Computed values

TiNi$_{4}$Cu$_{3}$(100) (space group No. 139), 5.5 Å thick film by HSE06 hybrid DFT -> vacuum work function 4.55 eV
Cs$_{4}$ZnAs$_{2}$(11$\bar{2}$0) (space group No. 166), 12.3 Å thick film by HISS+SOC -> IP 2.58 eV
TaNbIr$_{4}$ (space group No. 1) by r2SCAN meta-GGA -> density 18.76 g cm⁻³, mean nearest-neighbour distance 2.718 Å, average bond length from Ta to its 12 closest atoms 2.811 Å, average bond length from Nb to its 12 closest atoms 2.809 Å
SrPb3Cu2O4F4 (space group Amm2) by HSE06 hybrid DFT -> DOS within ~0.4 eV of E$_{F}$ 0.093 states/eV per atom
SrNi4In2 (space group I4/mcm), Pb substituting for In, 1 in 8 by HSE06 hybrid DFT (remark: doubtful: it includes the strain energy of another functional's geometry) -> substitution energy 0.31 eV
NaScIn$_{2}$Cl$_{6}$ (space group No. 146), neutral missing indium atom (site 1 of 2), cell size N$_{atoms}$ = 30 by GGA-PBEsol (remark: doubtful: the moment doesn't fit the electron count, so bands are partly filled on this k-mesh) -> M$_{tot}$ per cell 0.778 μ_B, maximum site-projected spin moment 0.272 μ_B
La3Se2S (space group P-3m1), I substituting for S, 1 in 4 by WC -> DOS within ~0.4 eV of E$_{F}$ 0.594 states/eV per atom
Ca3Ni2Sn4 (space group C2/m), (010) surface, 6.8 Å film by GGA-PBEsol -> vacuum work function 3.76 eV